{"compound": "rutile tin dioxide", "system": "ε_[001] = +3%, uniaxial", "method": "DFT-PBE", "lowest zone-center optical phonon frequency (negative if imaginary) [1/cm]": 113.0}